Simulation summary

Crystal & Case & Theory & Remark & Lower limit of log10 of the uptake-rate ratio Mo(110)/ZrO$_2$ at 250 °C & Lower limit of log10 of the uptake-rate ratio Mo(110)/ZrO$_2$ at 400 °C & Lower limit of log10 of the uptake-rate ratio Mo(110)/ZrO$_2$ at 550 °C & Upper limit of log10(R_Mo(110)/R_ZrO$_2$) for uptake at 250 °C & Upper limit of log10(R_Mo(110)/R_ZrO$_2$) for uptake at 400 °C & Upper limit of log10(R_Mo(110)/R_ZrO$_2$) for uptake at 550 °C \\
\hline
clean Mo(110) vs. hydroxylated m-ZrO$_2$($\bar{1}$11) with 4.5 bridging OH/nm² & initial uptake of MoCl5 after the inhibitor acetylacetone (enol) (100 Pa; a full layer wherever it stays), precursor at 10 Pa & transition-state theory on r²SCAN+rVV10 (no better than guessing on published processes) & this method missed its lab check on sticking probabilities; first steps on ideal surfaces, not a film's selectivity; the limits are for a further step that takes 1 s or no time; this approach missed its lab check on selectivity; uptake on Mo(110) is rough; uptake on ZrO2 may be too high & 6.8 & -0.2 & -2.7 & 16.6 & 13.9 & 11.5 \\